Simulation summary

Mg₃SSe₂(010) [No. 9], 12.4 Å thick film
functional: r2SCAN+rVV10
remark: doubtful: it includes the strain energy of another functional's geometry
surface energy: 0.69 J/m²

Sc₄Te₄Se(110) [No. 12], 15.1 Å thick film
functional: DFT (r2SCAN)
surface energy: 0.97 J/m²

tellurium(0001) [No. 152], 7.9 Å thick film
functional: DFT (PBEsol)
surface energy: 0.75 J/m²

Sc₅Au₄In(101) [No. 123], 6.6 Å thick film
functional: hybrid DFT (HSE06)
remark: doubtful: it includes the strain energy of another functional's geometry
surface energy: 1.41 J/m²

CrIr2 [P-62m], (10-10) surface, 18.5 Å film
functional: BLYP
remark: doubtful: it includes the strain energy of another functional's geometry
surface energy: 1.98 J/m²

Zr₂RhAu₆(001) [No. 12], 12.5 Å thick film
functional: hybrid DFT (HSE06)
remark: doubtful: it includes the strain energy of another functional's geometry
surface energy: 1.62 J/m²

Ti₄MnBi₂(101) [No. 140], 8.9 Å thick film
functional: DFT (PBEsol)
surface energy: 1.67 J/m²

IrSbP(001) [No. 14], 5.8 Å thick film
functional: DFT (PBEsol)
surface energy: 1.37 J/m²